At the r2SCAN+rVV10 on rescaled rev-vdW-DF2 geometries level, subsurface interstitial H under the Ru(0001) surface (1.7 H atoms/nm², most stable site 2.15 to 4.3 Å deep) shows an E_abs(H) vs. ½ H₂(g) (exothermic if < 0) of 0.34 eV.